crystal  space group  method  remark  enthalpy of mixing ΔH_mix from the P-62m end members TaN and TaC [meV atom⁻¹]
Ta3C2N  #40  OFR2  doubtful: it includes the strain energy of another functional's geometry  -35.62